DFT results

At the r²SCAN level, an O atom (bonded to 1 In and 3 Ga; 2.68 Å from the defect) at an O vacancy (charge 0; the missing O was bonded to 2 Ga; nearest metals Ga at 1.7 Å, Ga at 1.7 Å, Zn at 2.7 Å, Ga at 2.9 Å and Zn at 3.1 Å) in amorphous In-Ga-Zn-O (In:Ga:Zn = 1:4:1) (remark: not checked against measurements; a learned potential made the glass; with the core hole its sign may differ) shows an initial-state ΔBE(O 1s) vs. the O mean in the defect-free film of 0.53 eV and an initial-state ΔBE(O 1s) vs. the same atom without the defect of -0.03 eV.
At the DD-RSH-CAM level, F replacing P in InAl3P4 (indium aluminum phosphide) [P-43m, no. 215] (an ordered alloy) shows a nearest-neighbour distance dNN of F (neighbour: Al), charge +2 of 1.91 Å, a F displacement from the ideal lattice site, charge state +2 of 0.85 Å, a nearest-neighbour distance dNN of F (neighbour: Al), charge 0 of 1.87 Å and a F displacement from the ideal lattice site, charge state 0 of 1.25 Å.
At the RPBE level, a single W adatom on Al-substituted Cu(111) (Al in 1/4 of the top layer) (remark: not checked against measurements; functionals disagree on its spin; the added element's arrangement is assumed) shows a lowest-barrier direction's hop activation energy of 0.115 eV and an adatom–substrate atom exchange barrier of 0.585 eV.
At the r²SCAN level, an O atom (bonded to 2 In and 1 Ga; 2.55 Å from the defect) at an O vacancy (charge 0; the missing O was bonded to 3 In and 1 Ga; nearest metals In at 1.7 Å, In at 2.3 Å, Ga at 2.5 Å, Ga at 2.8 Å and In at 2.8 Å) in amorphous In-Ga-Zn-O (In:Ga:Zn = 2:3:1) (remark: not checked against measurements; a learned potential made the glass; with the core hole its sign may differ) shows an initial-state ΔBE(O 1s) vs. the O mean in the defect-free film of 0.26 eV and an initial-state ΔBE(O 1s) vs. the same atom without the defect of 0.40 eV.
According to HISS, V_Ge near the SiO2/Si0.75Ge0.25(001) interface with Si0.75Ge0.25 coherently strained to Si (2.1 Å into the Si0.75Ge0.25 from interface 1, at a site bonded to 1 Ge + 3 Si) (remark: one site in one model; shallow levels aren't counted; the defect moves or rebonds away from this site; includes a wider rearrangement of the stack; its rebonding leaves an atom further out short of a bond) has a q(EF = E_VBM), Si0.75Ge0.25 of 1 e and a q (EF at Si0.75Ge0.25 CBM) of -1 e.
According to rev-vdW-DF2//r2SCAN+rVV10, the etch step (*Si)(*SiH)2SiI + I2(g) → (*SiH)2SiI2 + *SiI (I2 breaking the Si-Si back bond) on slab of Si(110) whose top-layer atoms are each capped with one H (1.25 nm² cell) (remark: not checked against measurements) has a reaction energy from separated reactants to product at the most favorable site found of 0.02 eV.
According to optB88-vdW//rev-vdW-DF2, the elementary step Rh(cyclo[CCH2CH2CHCHCH2CH2CH])(ads) → Rh(ads) + cyclo[CCH2CH2CHCHCH2CH2CH](ads) on Rh(211) at an O precoverage of 15.0 nm⁻² (1.07 nm² cell) (remark: this method puts whole depositions too far uphill; the surface itself rearranges; the layer rearranges into a higher form than its reference, and a lower one may exist; the search may have missed a lower arrangement of the layer) has a reaction energy with each species adsorbed separately of 0.40 eV.
According to r²SCAN, Zn on Al's site near the interface of amorphous Al2O3 on amorphous InGa3Zn2O8 (2.0 Å into the amorphous Al2O3 from interface 2, at a site bonded to 4 O) (remark: one site in one model; shallow levels aren't counted) has a thermodynamically stable charge state with EF at the valence band maximum of amorphous InGa3Zn2O8 of 1 e and a stable charge state at the CBM of amorphous InGa3Zn2O8 of -1 e.
At the GGA-PBEsol level, the [11-2]-oriented open step edge on the (111) face of Co [Fm-3m, no. 225] (unreconstructed, one layer high, from the vicinal (354) surface with terraces 9.8 Å wide, for the Co atom with 11 neighbours within 2.94 Å) shows an outward displacement from the bulk position normal to the vicinal surface of 0.04 Å, an average bond length change relative to bulk of -0.3 %, a centre of the occupied d band (εd − EF) of -2.27 eV and a local magnetic moment of 1.65 Bohr magnetons.
According to r2SCAN molecular dynamics, the recoil ejection of Mg from the surface of MgO(100) surface without adsorbates (kick 25° from the outward normal at a random open azimuth to the Mg atom, which has 5 Mg-O bonds to the surface and lies 0.04 Å below the highest atom, 1.41 nm² cell at 0 K, one trajectory after a recoil of 16.2 eV) has a force on magnesium directed back towards the surface at 5.62 fs of 2.78 eV/Å, a force on magnesium directed back towards the surface at 10.74 fs of 3.93 eV/Å, a force on magnesium directed back towards the surface at 16.34 fs of 4.75 eV/Å, a force on magnesium directed back towards the surface at 22.65 fs of 4.03 eV/Å, a force on magnesium directed back towards the surface at 29.8 fs of 3.01 eV/Å and a force on magnesium directed back towards the surface at 39.22 fs of 2.41 eV/Å.
At the r2SCAN with a full core hole level, an O atom (neighbours Ga at 1.80 Å (which has 4 O), Ga at 1.85 Å (4 O), In at 2.24 Å (6 O); 1.92 Å from the defect) at an O vacancy (charge +2; the missing O was bonded to 3 Ga; nearest metals Ga at 2.2 Å, Ga at 2.5 Å, Ga at 2.6 Å, Ga at 2.8 Å and Ga at 3.1 Å) in a-In-Ga-O (cation ratio In:Ga = 2:1) (1 eV broadening, energy scale calibrated to ZnO's measured peak) (remark: not checked against measurements; a learned potential made the glass; the structure isn't a minimum in HSE06) shows an O K-edge σ_abs at peak 1 of 3 of 1.23 Mb, an O K-edge XANES peak height (absolute cross section, 2nd of 3 peaks) of 0.72 Mb and an O K-edge absorption cross section at the 3rd of 3 peaks of 0.46 Mb.
At the r2SCAN+rVV10//rev-vdW-DF2 level, the reaction Hf(N(CH3)2)3Cp(NH)* → Hf(N(CH3)2)3(Cp)* + NH* on Hf/N-terminated HfN(100) (remark: the same calculation in rev-vdW-DF2 missed its lab check; a much lower path may exist) shows an intrinsic activation energy of the surface step, from the adsorbed reactant of 3.46 eV.